## LaLuO₆Sc₂ [P4/mmm]
PBE results
hole effective mass (harmonic mean over directions): 0.682 m0

## ordered AlSb₀.₇₅P₀.₂₅ [P4̄3m]
PBE+D3 results
hole effective mass (harmonic mean over directions): 0.199 m0

## Cl₄PbSn [P2/m]
LDA results
hole effective mass (harmonic mean over directions): 1.131 m0

## ordered Ba₀.₅Sr₀.₅HfO₃ [P4/mmm], +1.6% biaxial strain parallel to (001), zero out-of-plane strain
PBE results
remark: doubtful
hole effective mass (harmonic mean over directions): 1.302 m0

## CsNaSe [F4̄3m]
r2SCAN results
remark: doubtful
hole effective mass (harmonic mean over directions): 2.362 m0

## GaAlP2 [P-4m2], -0.8% biaxial strain in the (100) plane
r²SCAN+D3(BJ) results
hole effective mass (harmonic mean over directions): 0.297 m0

## ordered GaSe₀.₅S₀.₅, nanosheet
PBE results
remark: doubtful
hole effective mass (harmonic mean over directions): 2.243 m0

## GaInO₄Zn [R3m], pressurized to 7.5 GPa
PBEsol results
remark: doubtful
hole effective mass (harmonic mean over directions): 1.076 m0

## ordered Cd₀.₄Mg₀.₆S₀.₈Te₀.₂ [R3m]
PW91 results
hole effective mass (harmonic mean over directions): 0.321 m0

## Ba2ZrSnO6 [P4/mmm]
r2SCAN results
hole effective mass (harmonic mean over directions): 1.311 m0

## ordered AlP₀.₂₅As₀.₇₅ [Pc]
r²SCAN+rVV10 results
hole effective mass (harmonic mean over directions): 0.289 m0

## MgPb₂S₂Se [Imm2]
optB86b-vdW results
remark: doubtful
hole effective mass (harmonic mean over directions): 0.341 m0